crystal & system & method & remark & result \\
\hline
cubic diamond (C) & Re_{C} center, defect charge +1, spin magnetic moment 2 μB & DFT (r2SCAN) & - & direction-independent on-site spring constant k of rhenium 52.8 eV/Å² \\
GaN & Re_{Ga} center, defect charge +2, spin magnetic moment 2 μB & hybrid DFT (HSE06) & from a small supercell, whose images affect the defect strongly & on-site spring constant k_min of rhenium in the most compliant direction 27.5 eV/Å²; intermediate principal on-site spring constant k_mid of rhenium 32.5 eV/Å²; on-site force constant of Re along the stiffest direction 32.5 eV/Å² \\